DFT results

At the PBE level, RuCo7 [Amm2, #38] (+2% uniaxial strain along [010], other dimensions held) shows a density of states within about 0.2 eV of the Fermi energy of 1.089 states/eV per atom, a near-E_F spin polarization of -41.80 %, a largest local spin magnetic moment μ_spin of 1.685 μ_B and a uniaxial stress (tension positive) of 7.082 GPa.